Compound & Space group & Functional & Average distance from the Hf site to its 10 nearest neighbors [Å] \\
\hline
HfNb$_2$Si$_3$Ge$_3$ & C2 & DFT (r2SCAN) & 2.789 \\
ordered HfSi$_{1.25}$Ge$_{0.75}$ & Cm & DFT (r2SCAN) & 2.819 \\